PBE0-D3(BJ)/SMD//B3LYP-D4 predicts that OH⁻-induced cleavage of the Si-C bond of SiF3-CH2OH in water (cluster model of an as-deposited or plasma-treated low-k film) (3 extra explicit H2O, [etchant] = 1 M, associative pathway) (remark: this method missed its lab check) has a Gibbs energy of the reactant complex relative to the separated reactants (25 °C) of 4.2 kJ/mol, a Gibbs energy of the first transition state relative to the separated reactants (Si-O forms and H transfer, 25 °C) of 16.1 kJ/mol, a Gibbs energy of the intermediate relative to the separated reactants (adduct, 25 °C) of -67.2 kJ/mol, a Gibbs energy of the second transition state relative to the separated reactants (Si-O forms, Si-C breaks and H transfer, 25 °C) of 68.7 kJ/mol and a Gibbs energy of the product complex relative to the separated reactants (25 °C) of -168.8 kJ/mol.
LC-ωPBE-D3(BJ)/SMD//B3LYP-D4 predicts that the NH3-promoted aqueous-phase hydrolysis of the Si-O linkage in the Si(OH)F2-OSi(OH)3 cluster representing SiO2 (3 extra explicit H2O, [etchant] = 1 M, associative pathway) (remark: this method missed its lab check) has a Gibbs energy of the reactant complex relative to the separated reactants (25 °C) of -14.4 kJ/mol, a Gibbs energy of the first transition state relative to the separated reactants (Si-O forms and H transfer, 25 °C) of 9.3 kJ/mol, a Gibbs energy of the intermediate relative to the separated reactants (adduct, 25 °C) of -32.3 kJ/mol, a Gibbs energy of the second transition state relative to the separated reactants (Si-O breaks, 25 °C) of 25.3 kJ/mol and a Gibbs energy of the product complex relative to the separated reactants (25 °C) of -4.6 kJ/mol.
ωB97M-V/C-PCM//B3LYP-D4 predicts that the aqueous cleavage of the Sc-O bond of ScCl2(H2O)-OSc(OH)2(H2O) (a cluster model of Sc2O3) by acid hydrolysis with H3O⁺ (3 further explicit waters, etchant at 1 mol/L, hydrolysis) (remark: this method missed its lab check; includes the metal's uptake of water; the metal may hold too few waters; forms with a further bridge, which can be much lower, were left out) has a Gibbs energy of the reactant complex relative to the separated reactants (25 °C) of -185.7 kJ/mol, a Gibbs energy of the transition state relative to the separated reactants (Sc-O breaks, 25 °C) of -119.5 kJ/mol and a Gibbs energy of the product complex relative to the separated reactants (25 °C) of -135.0 kJ/mol.
LC-ωPBE-D3(BJ)/SMD//B3LYP-D4 gives H3PO4-mediated hydrolytic Ge–Ge scission of Ge(GeH3)3-GeH3, a cluster model for germanium, in water (3 extra explicit H2O, [etchant] = 1 M, direct route, no adduct) (remark: this method missed its lab check) a Gibbs energy of the reactant complex relative to the separated reactants (25 °C) of 23.0 kJ/mol, a Gibbs energy of the first transition state relative to the separated reactants (Ge-O forms and Ge-Ge breaks, 25 °C) of 189.7 kJ/mol and a Gibbs energy of the intermediate relative to the separated reactants (with the bond broken and a new group on the center, 25 °C) of 181.4 kJ/mol.
PBE0-D3(BJ)/SMD//B3LYP-D4 gives the aqueous cleavage of the Si-Sb bond of SiH2(OH)-SbH2 (a cluster model of antimony-doped silicon) by water (helped by NH3) (3 extra explicit H2O, [etchant] = 1 M, associative pathway) (remark: this method missed its lab check) a Gibbs energy of the reactant complex relative to the separated reactants (25 °C) of 7.2 kJ/mol, a Gibbs energy of the first transition state relative to the separated reactants (Si-O forms and H transfer, 25 °C) of 44.6 kJ/mol, a Gibbs energy of the first intermediate relative to the separated reactants (adduct, 25 °C) of 39.8 kJ/mol, a Gibbs energy of the second transition state relative to the separated reactants (Si-Sb breaks, 25 °C) of 50.9 kJ/mol, a Gibbs energy of the second intermediate relative to the separated reactants (with the bond broken and a new group on the center, 25 °C) of -8.3 kJ/mol and a Gibbs energy of the third transition state relative to the separated reactants (H transfer, 25 °C) of 13.9 kJ/mol.
DLPNO-CCSD(T)/CBS//B3LYP-D4 plus ωB97M-V/SMD solvation predicts that Si-H bond cleavage in SiH(SiH3)2-H (Si cluster model) by aqueous HF (+1 explicit H2O, [etchant] = 1 M, direct attack, no adduct formed) (remark: this method missed its lab check) has a Gibbs energy of the reactant complex relative to the separated reactants (25 °C) of 29.8 kJ/mol, a Gibbs energy of the transition state relative to the separated reactants (Si-F forms, Si-H breaks and H transfer, 25 °C) of 160.1 kJ/mol and a Gibbs energy of the product complex relative to the separated reactants (25 °C) of -32.0 kJ/mol.
PBE0-D3(BJ)/SMD//B3LYP-D4 gives the aqueous cleavage of the Ge-Ge bond of GeH2(GeH3)-GeH3 (a cluster model of germanium) by HF (2 further explicit waters, etchant at 1 mol/L, direct path with no adduct) (remark: this method missed its lab check) a Gibbs energy of the reactant complex relative to the separated reactants (25 °C) of 23.8 kJ/mol, a Gibbs energy of the transition state relative to the separated reactants (Ge-F forms, Ge-Ge breaks and 3 H transfers, 25 °C) of 171.3 kJ/mol and a Gibbs energy of the product complex relative to the separated reactants (25 °C) of 47.8 kJ/mol.
PBE0-D3(BJ)/SMD//B3LYP-D4 predicts that the aqueous cleavage of the Ge-H bond of GeH2(GeH3)-H (a cluster model of germanium) by NH2O⁻ (3 further explicit waters, etchant at 1 mol/L, associative path) (remark: this method missed its lab check) has a Gibbs energy of the reactant complex relative to the separated reactants (25 °C) of 26.6 kJ/mol, a Gibbs energy of the first transition state relative to the separated reactants (Ge-O forms and H transfer, 25 °C) of 84.7 kJ/mol, a Gibbs energy of the first intermediate relative to the separated reactants (adduct, 25 °C) of 80.2 kJ/mol, a Gibbs energy of the second intermediate relative to the separated reactants (with the bond broken and a new group on the center, 25 °C) of 112.3 kJ/mol, a Gibbs energy of the third transition state relative to the separated reactants (H transfer, 25 °C) of 120.4 kJ/mol and a Gibbs energy of the product complex relative to the separated reactants (25 °C) of 32.4 kJ/mol.
ωB97M-V/C-PCM//B3LYP-D4 predicts that the aqueous cleavage of the Si-O bond of Si(CH=CH2)(CH3)2-OSiH3 (a cluster model of a silylated oxide or low-k film) by water (microsolvated by 3 additional waters, in pure water, direct adduct-free channel) (remark: this method missed its lab check) has a Gibbs energy of the reactant complex relative to the separated reactants (25 °C) of 27.6 kJ/mol, a Gibbs energy of the transition state relative to the separated reactants (Si-O forms, Si-O breaks and 4 H transfers, 25 °C) of 152.8 kJ/mol and a Gibbs energy of the product complex relative to the separated reactants (25 °C) of 35.5 kJ/mol.
PBE0-D3(BJ)/SMD//B3LYP-D4 predicts that HF2⁻-induced cleavage of the Si-C bond of SiF3-C2H5 in water (cluster model of an as-deposited or plasma-treated low-k film) (3 extra explicit H2O, [etchant] = 1 M, associative pathway) (remark: this method missed its lab check) has a Gibbs energy of the reactant complex relative to the separated reactants (25 °C) of 29.2 kJ/mol, a Gibbs energy of the first transition state relative to the separated reactants (Si-F forms, 25 °C) of 38.9 kJ/mol, a Gibbs energy of the first intermediate relative to the separated reactants (adduct, 25 °C) of 12.0 kJ/mol, a Gibbs energy of the second transition state relative to the separated reactants (Si-F forms and H transfer, 25 °C) of 50.0 kJ/mol, a Gibbs energy of the second intermediate relative to the separated reactants (adduct, 25 °C) of 49.1 kJ/mol and a Gibbs energy of the third transition state relative to the separated reactants (Si-C breaks and H transfer, 25 °C) of 120.8 kJ/mol.
r2SCAN-D4/SMD//B3LYP-D4 gives the aqueous cleavage of the Si-Ge bond of SiH2(GeH3)-GeH3 (a cluster model of SiGe) by F⁻ (6 further explicit waters, etchant at 1 mol/L, associative path) (remark: this method missed its lab check) a Gibbs energy of the reactant complex relative to the separated reactants (25 °C) of 16.9 kJ/mol, a Gibbs energy of the first transition state relative to the separated reactants (Si-F forms, 25 °C) of 50.3 kJ/mol, a Gibbs energy of the first intermediate relative to the separated reactants (adduct, 25 °C) of 44.2 kJ/mol, a Gibbs energy of the second intermediate relative to the separated reactants (with the bond broken and a new group on the center, 25 °C) of 75.8 kJ/mol, a Gibbs energy of the third intermediate relative to the separated reactants (with the bond broken and a new group on the center, 25 °C) of 70.3 kJ/mol and a Gibbs energy of the fourth transition state relative to the separated reactants (H transfer, 25 °C) of 72.5 kJ/mol.
ωB97M-V/SMD//B3LYP-D4 gives the aqueous reaction NbO(OH)2-NHNbO(OH)2 + F⁻ (Nb–N cleavage, cluster model of an oxidized Nb nitride surface) (microsolvated by 3 extra waters, 1 mol/L etchant, metal binds the entering ligand first) (remark: this method missed its lab check; includes the metal's uptake of water; the metal may hold too few waters; forms with a further bridge, which can be much lower, were left out) a Gibbs energy of the reactant complex relative to the separated reactants (25 °C) of -73.2 kJ/mol, a Gibbs energy of the first transition state relative to the separated reactants (Nb-F forms, 25 °C) of -57.7 kJ/mol, a Gibbs energy of the second transition state relative to the separated reactants (Nb-N breaks, 25 °C) of -72.1 kJ/mol and a Gibbs energy of the product complex relative to the separated reactants (25 °C) of -145.5 kJ/mol.